{"formula": "Os", "sg": "P6_3/mmc", "case": "freestanding 0.65-nm-thick (0001)-oriented thin film, thickness: 3 atomic layers, adsorbate: O (ordered, top side only), coverage: 7.7 atoms/nm²", "xc": "RPBE on rescaled r²SCAN geometries", "remark": "not checked against measurements", "adsorption energy per O atom relative to ½ O2 (negative = bound, no ZPE) [eV]": -2.05}
{"formula": "N_S-doped HfS2 (P-3m1) at 2.08% site fraction, 6.2×10²⁰ N/cm³", "case": "layered bulk, neutral dopants in a periodic supercell, undoped r2SCAN+rVV10 lattice parameters, without SOC", "xc": "HSE06 on r²SCAN+rVV10 geometries", "remark": "not checked against measurements", "doping-induced valence band edge shift (aligned at the host cores) [eV]": 0.019, "Bloch character retained by the valence band edge [%]": 96, "N character at the top of the valence band [%]": 0.2, "CBM shift upon doping, with host-core alignment [eV]": 0.106, "Bloch character retained by the conduction band edge [%]": 95, "fraction of the conduction band edge state on nitrogen [%]": 0.3}
{"formula": "SiO2 on the polar faces of 4H-SiC", "case": "Si atom (bonded to 3 O at 1.64 to 1.66 Å and 1 Si at 2.49 Å; 1.3 Å from the defect's centre; 4.6 Å into the amorphous SiO2 from the interface at the C face (000-1) of 4H-SiC) at an O vacancy (charge 0; 4.3 Å into the amorphous SiO2 from the interface at the C face (000-1) of 4H-SiC) in a stack", "xc": "r²SCAN ΔSCF on HSE06 geometries", "remark": "atoms' shifts narrowly missed their lab check; one small model of the interface; the frozen core made Si's shifts 12% too large in test molecules; includes this model's interface dipole", "Si 2p core-level shift relative to the mean binding energy inside defect-free 4H-SiC [eV]": 1.79}
{"formula": "the second intermediate in the aqueous cleavage of the Si-N bond of SiF3-N(SiH3)2 (a cluster model of silicon nitride) by HF2⁻", "case": "6 further explicit waters, etchant at 1 mol/L, associative path; at this point: adduct", "xc": "ωB97M-V/SMD//B3LYP-D4", "Si(central)–N(leaving) Wiberg index": 0.59, "charge of the central Si in Knizia's intrinsic atomic orbital scheme [e]": 1.94, "q_IAO(leaving N) [e]": -1.33}
{"formula": "sapphire (Al2O3)", "case": "Ca-Y pair (Ca_Al–Y_Al), most stable geometry for each charge state", "xc": "HSE06 hybrid DFT", "remark": "the supercell may bias an open shell's anisotropy; not checked against measurements", "formation energy sensitivity to equibiaxial tensile strain in the (001) plane for the defect with charge 0, ∂E_form/∂ε [meV/%]": -776, "rate of change of the formation energy with uniaxial-stress tensile strain along [100], q = 0, lowest value over orientations [meV/%]": -312, "dE_f/dε for uniaxial stress ∥ [100] (ε > 0 in tension, q = 0, max. over orientations) [meV/%]": -245}
{"formula": "underdense amorphous InGaZnO4 of density 4.75 g/cm³", "case": "Ga atom (neighbours O at 1.82, 1.82, 1.88 and 1.89 Å; nearest metal Ga at 2.93 Å; 3.99 Å from the defect) at an O vacancy holding one H (charge 0; as H on metal; the missing O was bonded to 1 In, 1 Ga and 1 Zn; nearest metals In at 2.1 Å, Zn at 2.1 Å, Ga at 3.0 Å, Ga at 3.5 Å and Zn at 3.7 Å)", "xc": "HSE06 on r²SCAN geometries", "remark": "a learned potential made the glass; this form is never the stable one in HSE06", "integrated s spin density within the atom's PAW sphere [electrons]": 0.001, "n_p↑ − n_p↓ within the atomic PAW sphere [electrons]": 0.001, "d-orbital spin population in the atom's PAW sphere [electrons]": 0.001}
{"formula": "gaseous NbCl4(NCO)", "case": "name: tetrachloro(isocyanato)niobium", "xc": "G0W0@ωB97X-D3(BJ)//ωB97X-D3(BJ)", "remark": "not checked against measurements", "binding energy of occupied level 1, counted from the highest, with levels of like energy grouped [eV]": 11.2, "binding energy of occupied level 2, counted from the highest, with levels of like energy grouped [eV]": 11.5, "binding energy of occupied level 3, counted from the highest, with levels of like energy grouped [eV]": 12.0, "binding energy of occupied level 4, counted from the highest, with levels of like energy grouped [eV]": 12.3, "binding energy of occupied level 5, counted from the highest, with levels of like energy grouped [eV]": 13.0, "binding energy of occupied level 6, counted from the highest, with levels of like energy grouped [eV]": 13.4}
{"formula": "HfZrO4", "sg": "Pc", "case": "Y-H pair (Y_Hf–H_i), ordered alloy, lowest-energy configuration for each charge state", "xc": "HSE06 hybrid DFT", "remark": "not checked against measurements", "(1+/0) charge transition level above the VBM [eV]": 0.45, "shift per unit pressure of the (+1/0) defect level measured from the valence band edge, E_T − E_V [meV/GPa]": -7, "pressure derivative of the (+1/0) level depth below the conduction-band minimum [meV/GPa]": 18}
{"formula": "β-Ga2O3 (010) surface without adsorbates", "case": "C atom (bonded to 3 H and C) of intact adsorbed acetic acid, 0.73 nm⁻² coverage", "xc": "r²SCAN on r²SCAN+rVV10 geometries", "remark": "the surface is metastable, as it has a lower form; at best metastable, as a reacted form is lower; a bond of the surface opens", "Bader atomic charge q(C) in the electronic ground state [e]": -0.01, "Bader charge of C with the core hole (hole charge included) [e]": -1.14, "Bader electron gain ΔN of the adsorbate in response to core ionization (overestimates the transferred charge)": 0.23}
{"formula": "non-crystalline Ga-Zn oxide of metal composition Ga:Zn = 1:2", "case": "O atom (neighbours Ga at 1.95 Å (which has 4 O), Ga at 1.95 Å (4 O), Ga at 1.97 Å (3 O), Zn at 2.20 Å (4 O); 2.59 Å from the defect) at an O vacancy (charge 0; the missing O was bonded to 2 Ga and 2 Zn; nearest metals Ga at 1.6 Å, Ga at 1.7 Å, Zn at 2.6 Å, Zn at 2.8 Å and Zn at 3.3 Å), broadening = 1 eV, energy calibrated to expt. ZnO peak", "xc": "r²SCAN with a full core hole", "remark": "such values missed their lab check; a learned potential made the glass; includes a lasting rearrangement of the glass", "O K-edge onset energy (σ = 0.25 Mb) [eV]": 533.33, "center of gravity of the O K-edge absorption from 528 to 548 eV [eV]": 538.43, "energy of the absorption maximum in the single-peaked O K-edge spectrum [eV]": 535.6}
{"formula": "amorphous InGaZnO_x (In/Ga/Zn molar ratio 1/1/2)", "case": "Ga atom (bonded to 4 O; 3.75 Å from the defect) at an O vacancy with one H 3.1 Å away (charge -1; as H on metal; the missing O was bonded to 2 Ga and 1 Zn; the metals nearest to the vacant site are In at 1.8 Å, Zn at 2.1 Å, Ga at 2.7 Å, In at 3.0 Å and Ga at 3.1 Å)", "xc": "LAK on r²SCAN geometries", "remark": "such values missed their lab check; a learned potential made the glass; it may ionize in a larger cell; metals trap two of the electrons, and in HSE06 such forms are almost never as stable as charge +1; the sign means little, as η is near 1", "C_Q(⁷¹Ga) [MHz]": 16.6}
{"formula": "(100) face of Si0.5Ge0.5 with a dimer reconstruction of 2×1 periodicity and one chemisorbed chlorine per dimer atom", "case": "one impact of a neutral 25 eV Kr atom, normal incidence, aim point 0.1 Å from the highest-lying Si, line–atom distances 0.64 Å (Cl, 1.9 Å above top) and 0.10 Å (Si, at top), 0 K slab", "xc": "r²SCAN molecular dynamics", "remark": "one trajectory, not a mean", "Kr projectile depth at deepest penetration (from the topmost host atom, positive downward) [Å]": -0.58, "distance of closest approach between the projectile and any Cl atom [Å]": 1.90, "distance of closest approach between the projectile and any Ge atom [Å]": 2.42, "distance of closest approach between the projectile and any Si atom [Å]": 2.50, "energy of the most energetic Si recoil in the target [eV]": 2.71, "energy of the most energetic Ge recoil in the target [eV]": 1.86}
{"formula": "gas-phase dissociative ionization e⁻ + TiPh(OMe)3 → Ti(OMe)3 + Ph⁺ + 2 e⁻", "xc": "ωB97M-V//ωB97X-D3(BJ)", "remark": "not checked against measurements", "thermochemical threshold E_th(0 K) [eV]": 10.85}
{"formula": "rutile TiO2 with 1 Ti replaced by Mg and 2 by Sb in a supercell of 16 formula units", "case": "lowest-energy config. found, stress = 0, SG P1, ideal rutile axes, a ≤ b", "xc": "DFT (PBEsol)", "remark": "not checked against measurements; the rutile cell can't hold a distortion that may lower it; functionals disagree on whether it's polar; the cell is polar, so this may be a frozen ferroelectric's response; undoped rutile TiO2 comes out much too soft; includes local shifts around the defects", "P_ionic from formal oxidation states [μC cm⁻²]": 8.8}
{"formula": "cyclo[CH(SiCl2)CHCHCHCH]* → cyclo[CH(SiCl)CHCHCHCH]* + Cl* over Si-terminated HfSi(210) in the b < c < a axis setting", "xc": "harmonic transition-state theory on optB88-vdW//rev-vdW-DF2", "remark": "the same calculation in rev-vdW-DF2 missed its lab check on barriers", "log10(k_1/s⁻¹), forward step, T = 200 °C": 12.4, "log10(k_1/s⁻¹), forward step, T = 300 °C": 12.4, "log10(k_1/s⁻¹), forward step, T = 400 °C": 12.5, "log10 of the reverse rate coefficient in s⁻¹ per surface site at 300 °C, for unit coverages of the reacting species": 8.6}
{"formula": "Ir(100) slab, initially bare, with Br surface coverage of 0.9 atoms per square nanometre", "case": "reaction 1/2 Br2(g) → Br(surface), 1.18 nm² slab cell", "xc": "r²SCAN+rVV10", "remark": "this method missed its lab check", "coverage-averaged reaction energy, 0 → this coverage [eV]": -2.35}
{"formula": "alpha-cristobalite SiO2 (101) surface, single silanol coverage 4.9 /nm²", "case": "reaction O-Hf(NEt2)3* + H → O-Hf(NEt2)2* + HNEt2 (ligand's removal by a hydrogen atom; following O-H* + Hf(NEt2)4 → O-Hf(NEt2)3* + HNEt2; the grafted Hf is bonded to one O and one OH of the surface), in-plane supercell area 1.63 nm²", "xc": "RPBE//r²SCAN+rVV10", "remark": "not checked against measurements; the surface has already gained unpaired spins", "adsorption energy before reaction (negative if bound) [eV]": -0.51}
{"formula": "Ni3Si", "sg": "Pm-3m", "case": "Ga migration by the vacancy mechanism, on Ni's site, paired with a vacancy of Ni", "xc": "r2SCAN meta-GGA", "remark": "not checked against measurements", "solute–vacancy binding enthalpy at 0 K (positive when the pair is bound) [eV]": 0.22}
{"formula": "O vacancy near the Si4O5N2-on-Si(001) interface after H addition to the defect", "case": "at a depth of 0.6 Å in the Si from interface 2", "xc": "r2SCAN meta-GGA", "remark": "one site in one model; a nearby site is lower; a lower state of another sort isn't counted; the same calculation in HSE06 missed its lab check", "trap energy E_T − E_V for the +1/0 transition, referenced to the Si valence band [eV]": 0.30}
{"formula": "AlH3(N(CH3)3)* → AlH3* + N(CH3)3* on Ru(0001) precovered with 13.8 Al per nm²", "case": "slab cell with a surface area of 1.02 nm²", "xc": "RPBE//rev-vdW-DF2", "remark": "an adsorbed state may be short-lived; the surface itself rearranges; no saddle, as the path falls straight to the products", "energy barrier of the proposed pathway from the adsorbed reactant [eV]": 0.21}
{"formula": "gas-phase dissociative ionization e⁻ + AlBr3(PMe3) → AlBr3 + PMe3⁺ + 2 e⁻", "xc": "CCSD(T)//ωB97X-D3(BJ)", "remark": "not checked against measurements", "thermochemical threshold E_th(0 K) [eV]": 9.43}
{"formula": "an extra Y atom in hydrogenated amorphous silicon carbide (SiC:H) with 42% H", "case": "mean over cells' lowest sites", "xc": "r2SCAN meta-GGA", "remark": "not checked against measurements; the glass is a bond-switching model; a charge between them is left out, as it didn't stay on the guest; inside a band", "(3+/1+) charge transition level above the VBM [eV]": -0.27}
{"formula": "HI adsorbed on Rh(111) precovered with 3.0 CH2CHCH2 per nm²", "case": "1.01 nm² cell", "xc": "rev-vdW-DF2", "remark": "this method missed its lab check on clean surfaces; an adsorbed state may be short-lived", "adsorbate binding energy (negative = attractive) [eV]": -0.63, "E_ads − E_ads(clean surface), positive if weaker [eV]": 0.13}
{"formula": "4H-SiC", "case": "Al-F pair (Al_Si–F_C), 4H polytype, charge +1, spin 1/2, on the hexagonal site of Si and the quasi-cubic site of C, about Cs symmetry, nucleus: Si with 4 C at 1.87 to 1.91 Å, 2.89 Å from the atom with the most spin, mean of 2 alike", "xc": "HSE06 hybrid DFT", "remark": "this charge is never the stable one; the isotropic part lacks core polarization", "²⁹Si a_iso [MHz]": -26.4, "anisotropic ²⁹Si hyperfine constant b (A∥ = a + 2b) [MHz]": -1.21}